We ran BEEF-vdW on tetragonal Mg2ScPd3 [P4/mmm, tetragonal] and found that its density of electronic states g(E) within roughly 0.2 eV on either side of the Fermi level is 0.467 states/eV per atom, its G_VRH is 25.88 GPa, its Young's modulus (Voigt–Reuss–Hill average) is 70.96 GPa, its elastic stiffness constant C11 is 106.4 GPa, its elastic stiffness constant C12 is 86.03 GPa and its elastic stiffness constant C13 is 84.19 GPa.
We ran HSE06 hybrid DFT on cubic Fe3CoN4 [P-43m, cubic] (under biaxial strain of +1.5% in the (001) plane) and found that its density of electronic states g(E) within roughly 0.2 eV on either side of the Fermi level is 0.221 states/eV per atom.